Simulation summary

Formula  Symmetry  System  Theory  Remark  Result
wurtzite zinc oxide  -  complex formed by substitutional Na on the Zn site and an O monovacancy, charge 0, spin 1/2, about Cs symmetry, nucleus: Zn with 3 O at 1.93 Å, 3.36 Å from the atom with the most spin  DD-PBE0 on HSE06 geometries  this charge is never the stable one  quadrupole coupling constant of ⁶⁷Zn 46.6 MHz; net spin within the atom's Voronoi cell 0.158 electrons
c-silicon  -  complex formed by a substitutional Zn atom and a Co interstitial, charge 0, spin 1/2, about Cs symmetry, nucleus: Zn with 4 Si at 2.29 to 2.60 Å and 1 Co at 2.40 Å, part of the defect, 2.4 Å from the atom with the most spin  r2SCAN on HSE06 geometries  the ground state is unsure; may be spin-contaminated; the sign means little, as η is near 1  quadrupole coupling constant of ⁶⁷Zn 36.9 MHz
IGZO (InGaZnO₄)  P2/m, No. 10  substitutional Re on the Ga site, Ga and Zn ordered in rows, charge +1, spin 3/2, about C1 symmetry, nucleus: Zn with 4 O at 1.95 to 1.98 Å, 3.52 Å from the atom with the most spin  DD-PBE0 on HSE06 geometries  -  quadrupole coupling constant of ⁶⁷Zn -8.01 MHz; net spin within the atom's Voronoi cell 0.013 electrons
c-indium(III) oxide  -  complex formed by substitutional Hf on the In site and substitutional Zn on the In site, charge +1, spin 1/2, on the In site with 6 O at a mean 2.19 Å and the In site with 6 O at a mean 2.19 Å, about C1 symmetry, nucleus: Zn with 6 O at 2.06 to 2.31 Å, part of the defect, 2.08 Å from the atom with the most spin  PBEsol on HSE06 geometries  a lower, rearranged state exists  quadrupole coupling constant of ⁶⁷Zn 6.77 MHz; net spin within the atom's Voronoi cell 0.056 electrons